LAK + Landauer transport gives Zn at the symmetric tilt GB in hcp Ru with boundary plane (10-12) and tilt axis [1-210] (dopant on Ru site, 5.84 dopant atoms/nm²) (remark: the same calculation in r2SCAN missed its lab check on pure metals' clean boundaries; may not be converged) a specific resistance added to the clean boundary's of 0.179 fΩ m², a specific resistance of 0.729 fΩ m², a mean electron reflection probability of 56.0 % and a Landauer conductance per area of 0.7685 ×10¹⁵ S/m².
PBEsol + Landauer transport gives Ni at the Σ3 (112)[1-10] CTB in BCC Mo (dopant on Mo site, 8.22 dopant atoms/nm²) (remark: the same calculation in r2SCAN missed its lab check on pure metals' clean boundaries; may not be converged) a specific resistance added to the clean boundary's of 0.137 fΩ m², a specific resistance of 0.786 fΩ m², a mean electron reflection probability of 49.4 % and a Landauer conductance per area of 0.6285 ×10¹⁵ S/m².
r2SCAN + Landauer transport gives nitrogen at a coherent Σ3 (111)[1-10] twin boundary in face-centered cubic copper (interstitial solute, 6.02×10¹⁴ atoms/cm²) (remark: this method missed its lab check on pure metals' clean boundaries; may not be converged) a specific resistance added to the clean boundary's of 0.937 fΩ m², a specific resistance of 0.962 fΩ m², a mean electron reflection probability of 51.8 % and a Landauer conductance per area of 0.5384 ×10¹⁵ S/m².